| formula | space group | system | functional | remark | result |
|---|---|---|---|---|---|
| Mo3Si | Pm-3n | free-standing 1.16 nm thick (100) film, 9 atomic layers, both faces Mo/Si-terminated, 300 K, current along the more conductive in-plane <100> axis | RPBE on rescaled r2SCAN geometries | not checked against measurements | ballistic conductance per width (Fermi level shifted by -0.2 eV) 12.2 G₀/nm; ballistic conductance per width (Fermi level shifted by -0.1 eV) 11.7 G₀/nm; ballistic conductance per width (Fermi level shifted by +0.1 eV) 13.0 G₀/nm; ballistic conductance per width (Fermi level shifted by +0.2 eV) 13.1 G₀/nm |
| niobium disilicide | P6_222 | isolated 1.76 nm thick (0001) slab, 8-layer slab at 300 K, current in the [10-10] direction | PBEsol + non-self-consistent spin-orbit coupling on rescaled r2SCAN geometries | not checked against measurements | ballistic conductance per width (Fermi level shifted by -0.2 eV) 8.68 G₀/nm; ballistic conductance per width (Fermi level shifted by -0.1 eV) 8.69 G₀/nm; ballistic conductance per width (Fermi level shifted by +0.1 eV) 9.04 G₀/nm; ballistic conductance per width (Fermi level shifted by +0.2 eV) 8.93 G₀/nm |
| titanium | P6_3/mmc | isolated 1.11 nm thick (10-11) slab, 10 atomic layers, both surfaces Ti-terminated and cleaved 0.37 Å above the next layer, T = 300 K, transport along [1-210] | DFT (r2SCAN) | not checked against measurements; magnetic here, unlike the bulk, perhaps spuriously; functionals differ widely on its moments | ballistic conductance per width 6.62 G₀/nm; ballistic conductance per cross-sectional area 0.460 ×10¹⁵ S/m²; ratio to the bulk's ballistic conductance per area 0.752; ratio to the bulk's conductivity (at the same constant relaxation time) 0.628; share of the ballistic conductance in the better-conducting spin channel 50 % |
| platinum dialuminide | Fm-3m | isolated 3.15 nm thick (100) slab, thickness 21 atomic layers, two Al-terminated surfaces, T = 300 K, I ∥ [011] | PBEsol + non-self-consistent spin-orbit coupling on rescaled r2SCAN geometries | not checked against measurements | ballistic conductance per width 27.0 G₀/nm; ballistic conductance per cross-sectional area 0.664 ×10¹⁵ S/m²; ratio to the bulk's ballistic conductance per area 0.775; ratio to the bulk's conductivity (at the same constant relaxation time) 0.615 |
| copper dialuminide | I4/mcm | isolated 1.1 nm thick (100) slab, 11-layer slab, Al-terminated on both sides, outermost Al–Al interlayer spacing 1.09 Å before relaxation, ordered Cl adlayer on the top surface at 3.5 atoms/nm², transport along [001] at 300 K | RPBE on rescaled r2SCAN geometries | not checked against measurements; partly reconstructed from the ideal cut | ballistic conductance per width (Fermi level shifted by -0.2 eV) 12.5 G₀/nm; ballistic conductance per width (Fermi level shifted by -0.1 eV) 12.8 G₀/nm; ballistic conductance per width (Fermi level shifted by +0.1 eV) 11.3 G₀/nm; ballistic conductance per width (Fermi level shifted by +0.2 eV) 10.7 G₀/nm |
| silver | Fm-3m | isolated 0.71 nm thick (111) slab, 3-atomic-layer slab, ordered H adsorption on the top side at a coverage of 6.9 × 10¹⁴ atoms/cm², conduction along [10-1] at 300 K | PBEsol on rescaled r2SCAN geometries | not checked against measurements | ballistic conductance per width 4.79 G₀/nm; ballistic conductance per cross-sectional area 0.529 ×10¹⁵ S/m²; ratio to the bulk's ballistic conductance per area 0.572; ratio to the bulk's conductivity (at the same constant relaxation time) 0.405; ratio to the clean film's ballistic conductance (along the same crystal direction) 0.536 |
| cobalt monosilicide | P2_13 | isolated 1.75 nm thick (100) slab, ordered adsorption of 5.2 F atoms per nm² on the upper surface of a film 32 atomic layers thick, both surfaces ending in Co/Si and cut 0.87 Å above the next Co/Si layer, current flow at 300 K along the in-plane <100> direction that conducts better | PBEsol on rescaled r2SCAN geometries | not checked against measurements; functionals differ widely on its moments | ballistic conductance per width (Fermi level shifted by -0.2 eV) 5.73 G₀/nm; ballistic conductance per width (Fermi level shifted by -0.1 eV) 4.34 G₀/nm; ballistic conductance per width (Fermi level shifted by +0.1 eV) 4.44 G₀/nm; ballistic conductance per width (Fermi level shifted by +0.2 eV) 4.40 G₀/nm |
| niobium phosphide | I4_1md | isolated 0.66 nm thick (112) slab, 6 atomic planes, asymmetric terminations, Nb-terminated upper surface with an ordered array of 3.4 Cl adatoms per nm², 300 K, current parallel to [1-10] | DFT (r2SCAN) | not checked against measurements; magnetic here, unlike the bulk, perhaps spuriously; functionals differ widely on its moments | ballistic conductance per width (Fermi level shifted by -0.2 eV) 1.87 G₀/nm; ballistic conductance per width (Fermi level shifted by -0.1 eV) 1.97 G₀/nm; ballistic conductance per width (Fermi level shifted by +0.1 eV) 2.33 G₀/nm; ballistic conductance per width (Fermi level shifted by +0.2 eV) 2.35 G₀/nm |
| NiSi | Pnma | free-standing 0.67 nm thick (010) film, 4 atomic layers, with 3.5 Cl atoms/nm² adsorbed in an ordered layer on the top face, 300 K, current along [001] | RPBE on rescaled r2SCAN geometries | not checked against measurements | ballistic conductance per width (Fermi level shifted by -0.2 eV) 3.47 G₀/nm; ballistic conductance per width (Fermi level shifted by -0.1 eV) 3.18 G₀/nm; ballistic conductance per width (Fermi level shifted by +0.1 eV) 2.90 G₀/nm; ballistic conductance per width (Fermi level shifted by +0.2 eV) 3.65 G₀/nm |
| AlSc | Pm-3m | isolated 1.07 nm thick (111) slab, thickness 11 atomic layers, two Al-terminated surfaces, T = 300 K, I ∥ [10-1] | PBEsol on rescaled r2SCAN geometries | not checked against measurements | ballistic conductance per width 4.85 G₀/nm; ballistic conductance per cross-sectional area 0.353 ×10¹⁵ S/m²; ratio to the bulk's ballistic conductance per area 0.926; ratio to the bulk's conductivity (at the same constant relaxation time) 0.550 |
| OsAl | Pm-3m | free-standing 1.06 nm thick (110) film, 5 atomic layers, 300 K, current along [001] | DFT (r2SCAN) | not checked against measurements | ballistic conductance per width 15.5 G₀/nm; ballistic conductance per cross-sectional area 1.14 ×10¹⁵ S/m²; ratio to the bulk's ballistic conductance per area 0.903; ratio to the bulk's conductivity (at the same constant relaxation time) 0.650 |
| Ru2Si | Pnma | isolated 0.7 nm thick (100) slab, [010] transport at 300 K, 16 atomic layers, two Ru-terminated surfaces with an as-cut outer Ru–Si interlayer distance of 0.18 Å | PBEsol + non-self-consistent spin-orbit coupling on rescaled r2SCAN geometries | not checked against measurements; functionals differ widely on its moments | ballistic conductance per width (Fermi level shifted by -0.2 eV) 7.28 G₀/nm; ballistic conductance per width (Fermi level shifted by -0.1 eV) 6.76 G₀/nm; ballistic conductance per width (Fermi level shifted by +0.1 eV) 6.95 G₀/nm; ballistic conductance per width (Fermi level shifted by +0.2 eV) 5.66 G₀/nm |
| gold | Fm-3m | isolated 1.19 nm thick (111) slab, 5-atomic-layer slab, ordered H adsorption on the top side at a coverage of 6.8 × 10¹⁴ atoms/cm², conduction along [1-21] at 300 K | DFT (r2SCAN) | not checked against measurements; the adsorbed layer is unstable against desorbing as molecules | ballistic conductance per width 10.1 G₀/nm; ballistic conductance per cross-sectional area 0.660 ×10¹⁵ S/m²; ratio to the bulk's ballistic conductance per area 0.762; ratio to the bulk's conductivity (at the same constant relaxation time) 0.578; ratio to the clean film's ballistic conductance (along the same crystal direction) 0.765 |
| Al3Ru2 | I4/mmm | isolated 1.86 nm thick (101) slab, 31 atomic planes, both surfaces truncated at the Al plane 0.58 Å above the next Al plane, current in the [1-1-1] direction at 300 K | RPBE on rescaled r2SCAN geometries | not checked against measurements | ballistic conductance per width (Fermi level shifted by -0.2 eV) 5.96 G₀/nm; ballistic conductance per width (Fermi level shifted by -0.1 eV) 7.07 G₀/nm; ballistic conductance per width (Fermi level shifted by +0.1 eV) 5.87 G₀/nm; ballistic conductance per width (Fermi level shifted by +0.2 eV) 4.89 G₀/nm |
| niobium | Im-3m | isolated 1.17 nm thick (110) slab, 5-atomic-layer slab, ordered N adsorption on the top side at a coverage of 6.4 × 10¹⁴ atoms/cm², conduction along [1-1-1] at 300 K | DFT (r2SCAN) | not checked against measurements; magnetic here, unlike the bulk, perhaps spuriously; functionals differ widely on its moments | ballistic conductance per width (Fermi level shifted by -0.2 eV) 16.0 G₀/nm; ballistic conductance per width (Fermi level shifted by -0.1 eV) 15.1 G₀/nm; ballistic conductance per width (Fermi level shifted by +0.1 eV) 14.1 G₀/nm; ballistic conductance per width (Fermi level shifted by +0.2 eV) 14.7 G₀/nm |
| copper | Fm-3m | isolated 1.14 nm thick (110) slab, 9-atomic-layer slab, ordered O adsorption on the top side at a coverage of 5.5 × 10¹⁴ atoms/cm², conduction along [1-10] at 300 K | PBEsol on rescaled r2SCAN geometries | not checked against measurements | ballistic conductance per width 9.78 G₀/nm; ballistic conductance per cross-sectional area 0.668 ×10¹⁵ S/m²; ratio to the bulk's ballistic conductance per area 0.564; ratio to the bulk's conductivity (at the same constant relaxation time) 0.388; ratio to the clean film's ballistic conductance (along the same crystal direction) 0.565 |
| molybdenum phosphide | P-6m2 | isolated 1.12 nm thick (10-10) slab, 8 atomic planes, asymmetric terminations, P-terminated upper surface with an ordered array of 9.7 O adatoms per nm², 300 K, current parallel to [0001] | PBEsol + non-self-consistent spin-orbit coupling on rescaled r2SCAN geometries | not checked against measurements | ballistic conductance per width 7.10 G₀/nm; ballistic conductance per cross-sectional area 0.494 ×10¹⁵ S/m²; ratio to the bulk's ballistic conductance per area 0.653; ratio to the bulk's conductivity (at the same constant relaxation time) 0.350; ratio to the clean film's ballistic conductance (along the same crystal direction) 0.829 |
| Al3Ni2 | P-3m1 | isolated 2.84 nm thick (10-10) slab, thickness 25 atomic layers, two Al-terminated surfaces, T = 300 K, I ∥ [1-210] | PBEsol on rescaled r2SCAN geometries | not checked against measurements | ballistic conductance per width (Fermi level shifted by -0.2 eV) 20.5 G₀/nm; ballistic conductance per width (Fermi level shifted by -0.1 eV) 19.2 G₀/nm; ballistic conductance per width (Fermi level shifted by +0.1 eV) 20.1 G₀/nm; ballistic conductance per width (Fermi level shifted by +0.2 eV) 20.7 G₀/nm |
| titanium disilicide | Fddd | isolated 0.62 nm thick (010) slab, 9-atomic-layer slab, a shortest and c longest, Si termination on both sides, each cut 0.72 Å above the next Ti plane, ordered N overlayer adsorbed on the top side at a coverage of 4.9 atoms nm⁻², T = 300 K, I ∥ [100] | DFT (r2SCAN) | not checked against measurements; partly reconstructed from the ideal cut | ballistic conductance per width (Fermi level shifted by -0.2 eV) 2.41 G₀/nm; ballistic conductance per width (Fermi level shifted by -0.1 eV) 2.03 G₀/nm; ballistic conductance per width (Fermi level shifted by +0.1 eV) 2.60 G₀/nm; ballistic conductance per width (Fermi level shifted by +0.2 eV) 2.81 G₀/nm |
| cobalt | P6_3/mmc | isolated 0.79 nm thick (0001) slab, 4-atomic-layer slab, ordered N adsorption on the top side at a coverage of 9.6 × 10¹⁴ atoms/cm², conduction along [11-20] at 300 K | RPBE on rescaled PBEsol geometries | not checked against measurements; a lower magnetic state may have been missed | ballistic conductance per width (Fermi level shifted by -0.2 eV) 9.91 G₀/nm; ballistic conductance per width (Fermi level shifted by -0.1 eV) 9.91 G₀/nm; ballistic conductance per width (Fermi level shifted by +0.1 eV) 10.0 G₀/nm; ballistic conductance per width (Fermi level shifted by +0.2 eV) 9.31 G₀/nm |
| TaN | Fm-3m | free-standing 3.08 nm thick (100) film, 14 atomic layers, 300 K, current along [011] | PBEsol on rescaled r2SCAN geometries | not checked against measurements; partly reconstructed from the ideal cut | ballistic conductance per width 60.0 G₀/nm; ballistic conductance per cross-sectional area 1.52 ×10¹⁵ S/m²; ratio to the bulk's ballistic conductance per area 0.911; ratio to the bulk's conductivity (at the same constant relaxation time) 0.761 |
| AuAl2 | Fm-3m | free-standing 0.69 nm thick (111) film, 6 atomic layers, both faces Al-terminated and cut 0.87 Å above the next Au layer, 300 K, current along [1-21] | DFT (r2SCAN) | not checked against measurements | ballistic conductance per width (Fermi level shifted by -0.2 eV) 6.86 G₀/nm; ballistic conductance per width (Fermi level shifted by -0.1 eV) 6.20 G₀/nm; ballistic conductance per width (Fermi level shifted by +0.1 eV) 7.75 G₀/nm; ballistic conductance per width (Fermi level shifted by +0.2 eV) 6.85 G₀/nm |
| HfN | Fm-3m | free-standing 1.75 nm thick (110) film, 11 atomic layers, 300 K, current along [001] | RPBE on rescaled r2SCAN geometries | not checked against measurements | ballistic conductance per width (Fermi level shifted by -0.2 eV) 17.4 G₀/nm; ballistic conductance per width (Fermi level shifted by -0.1 eV) 18.1 G₀/nm; ballistic conductance per width (Fermi level shifted by +0.1 eV) 19.4 G₀/nm; ballistic conductance per width (Fermi level shifted by +0.2 eV) 20.2 G₀/nm |
| molybdenum disilicide | I4/mmm | isolated 1.19 nm thick (101) slab, 12 atomic planes, both sides ending in Si 0.99 Å above the adjacent Mo plane as cut, ordered H overlayer adsorbed on the upper side at 7.4 atoms nm⁻², current in the [010] direction at 300 K | DFT (r2SCAN) | not checked against measurements | ballistic conductance per width 4.71 G₀/nm; ballistic conductance per cross-sectional area 0.308 ×10¹⁵ S/m²; ratio to the bulk's ballistic conductance per area 2.84; ratio to the bulk's conductivity (at the same constant relaxation time) 1.91; ratio to the clean film's ballistic conductance (along the same crystal direction) 0.630 |